According to r²SCAN+rVV10, a surface Ti atom (bonded to 8 Si, and to Cl of the adsorbate; level with the adsorbate-free surface's top heavy atom; one of 2 alike) beside reacted TiCl4 (split into Cl3Ti (on Si and Ti) and Cl (on Ti)) on clean (001)-oriented C54 TiSi₂ surface (coverage 0.64 per nm²) (remark: the thin slab distorts; the surface is metastable, as it has a lower form; other products may be lower) has a min. Ti-Si bond distance of 2.60 angstrom, a maximum Ti–Si bond length of 2.89 angstrom and a d(Ti–Cl_ads) of 2.64 angstrom.